Computed values

When monoclinic CdPbBr2I2 [#12] is calculated with HSE06+D3, the shortest I nearest-neighbour distance is 3.001 Å and the longest I–neighbour distance in the first coordination sphere is 3.235 Å.

We ran r2SCAN meta-GGA on monoclinic HfRb2Br4I2 [#12] and found that its shortest I nearest-neighbour distance is 2.872 Å and its longest I–neighbour distance in the first coordination sphere is 2.872 Å.

When hexagonal NdHI2 [#194] (+2.25% shear deformation between [11-20] and [0001]) is calculated with rVV10 (remark: doubtful), the shortest I nearest-neighbour distance is 3.234 Å and the longest I–neighbour distance in the first coordination sphere is 3.244 Å.